Simulation summary

According to r2SCAN molecular dynamics, the recoil ejection of AlBr from the surface of initially adsorbate-free Al(111) slab with Br added at an areal density of 3.6 nm⁻² (recoil of 3.212 eV along the outward normal given to the entire AlBr group with the ligands it shares with neighbours, 9 Al–Al and 1 Br–Al surface bonds, Al 2.66 Å beneath the top atom, cell area 0.83 nm², 0 K, one trajectory) has a greatest force pulling the AlBr back of 1.38 eV/Å, a rise of the AlBr at the greatest force of 1.96 Å, an angle of its flight from the normal (as the AlBr comes clear) of 23 degrees, a kinetic energy of its lateral motion (as the AlBr comes clear) of 0.02 eV, a kinetic energy of its rotation and vibration (as the AlBr comes clear) of 0.13 eV and a kinetic energy of the slab (as the AlBr comes clear) of 0.31 eV.

According to optB88-vdW on rev-vdW-DF2 geometries, an ordered monolayer of the phosphonic acid C7H9O3P (R-PO(OH)2 → RPO3H* + H*, R = benzyl, H* on a surface anion) on clean rutile SnO2 (110) surface (molecules packed at 2.33 per nm², 1 to a cell) (remark: this kind of calculation missed its lab check; sensitive to the slab's thickness; such changes were mostly too negative; protons moved, so the layer isn't quite the equation's product) has a change in work function on coating (the step in the vacuum level, with no band bending) of -1.04 eV.